Calculated properties

Compound & Symmetry & Case & Theory & Remark & Result \\
\hline
ordered Hf$_{0.5}$Zr$_{0.5}$O$_{2}$ & Pc, No. 7 & defect pair of a substitutional N impurity at the O site and a substitutional Y impurity at the Hf site, polar orthorhombic phase, Hf and Zr in alternate (001) planes, charge +3, spin 1/2, on the O site with 2 Hf and 1 Zr at a mean 2.11 Å, about C1 symmetry, nucleus: N with 2 O at 1.33 to 1.35 Å, 2 Zr at 2.26 to 2.74 Å and 1 Y at 2.34 Å, part of the defect and with the most spin & r2SCAN on HSE06 geometries & - & ¹⁴N NQCC 4.88 MHz; net unpaired spin inside the atomic Voronoi polyhedron 0.524 electrons \\
alpha-Al2O3 & R-3c & F on O's site next to F on O's site, charge +1, spin 1/2, about C2 symmetry, nucleus: O with 4 Al at 1.80 to 1.99 Å, 1.8 Å from the atom with the most spin, mean of 2 alike, the higher in isotropic coupling's size of 2 such & r2SCAN on HSE06 geometries & this charge is never the stable one; in a test radical the isotropic part was over 25% off the all-electron value & ¹⁷O hyperfine coupling (A$_{xx}$ + A$_{yy}$ + A$_{zz}$)/3 -12.0 MHz; anisotropic part b of the ¹⁷O hyperfine interaction (A∥ = a$_{iso}$ + 2b) -1.08 MHz \\
amorphous 1:4:1 indium-gallium-zinc oxide & - & O atom (bonded to 2 Ga and 1 Zn; 3.06 Å from the defect) at an O vacancy holding one H (charge -1; as H on metal; the missing O was bonded to 3 Ga; nearest metals Ga at 1.6 Å, Ga at 1.7 Å, Ga at 2.1 Å, Ga at 3.4 Å and Ga at 3.5 Å) & r²SCAN & not checked against measurements; a learned potential made the glass; metals trap two of the electrons, and in HSE06 such forms are almost never as stable as charge +1; without the cell's charged background, about 0.2 eV higher per unit of positive charge; with the core hole its sign may differ & O 1s binding energy shift in the initial-state approximation, relative to the O mean in the pristine film -0.01 eV; initial-state ΔBE(O 1s) vs. the same atom without the defect -0.05 eV \\
oxygen vacancy with incorporated hydrogen near the interface between amorphous HfO$_{2}$ and the amorphous SiO$_{2}$ beneath it & - & at a depth of 2.0 Å in amorphous HfO$_{2}$ from interface 1 & HISS & one site in one model; a metastable level in HSE06; the passivant doesn't stay bonded at the defect; a nearby site is lower; a lower state of another sort isn't counted; the same calculation in HSE06 missed its lab check & +2/+1 CTL referenced to the VBM of amorphous HfO$_{2}$ 1.52 eV \\